Calculated properties

Sr2Ni5Zn5(101) surface [Cmmm, orthorhombic], spin-restricted | r2SCAN meta-GGA | surface energy 1.13 J/m²
HoCrO3 [Pnma], (100) surface | r2SCAN meta-GGA | surface energy 1.83 J/m²
TaNb12In3(100) surface [Pmmm, orthorhombic] | r2SCAN meta-GGA | surface energy 2.16 J/m²
14H-silicon carbide(11-21) surface [P3m1, trigonal] | r2SCAN meta-GGA (remark: may be polar) | surface energy 3.27 J/m² [experiment: SiC (hexagonal, P63mc): mean surface energy = 3 J/m²]
Ca4RhIn(110) surface [C2/c, monoclinic] | r2SCAN meta-GGA | surface energy 0.66 J/m²
AlTi4N3 [P63/mmc], (10-11) surface | r2SCAN meta-GGA | surface energy 2.15 J/m²
Y2MgTe4(100) surface [Fd-3m, cubic] | r2SCAN meta-GGA (remark: may be polar) | surface energy 0.52 J/m²
Na3BP2 [P21/c], (110) surface | r2SCAN meta-GGA | surface energy 0.30 J/m²